| compound | space group | theory | remark | E_f [eV/atom] |
|---|---|---|---|---|
| Ta2V2Cr7FeMo4 | I-42m | DFT-r2SCAN | doubtful | 0.15 |
| Ba1 Ca3 Se4 | No. 65 | DFT-HSE06 | - | -2.19 |
| Al5 As7 Ga1 In1 | No. 160 | DFT-r2SCAN | - | -0.56 |
| Ag2 C2 Ca1 O6 | No. 147 | DFT (LDA) | doubtful: it includes the strain energy of another functional's geometry | -1.58 |